compound  case  functional  remark  isotropic C-13 HFC of the atom with the most spin, q = -1 [MHz]
interstitial C defect in the near-interface region of a SiO2/4H-SiC(1-100) stack  0.9 Å into the 4H-SiC from interface 1, bonded to 3 C at charge +2, bonded to 3 C + 1 Si at charge -4  HSE06  one site in one model; the defect moves or rebonds away from this site; this method missed its lab check  64.5